| Compound | Case | Method | Remark | Shortest H-B distance (adsorbate H, surface B) [angstrom] |
|---|---|---|---|---|
| atomic H adsorbed on Ir(111) precovered with 21.3 B per nm² | 1.03 nm² cell | rev-vdW-DF2 | the surface itself rearranges; the search may have missed a lower arrangement of the layer | 1.19 |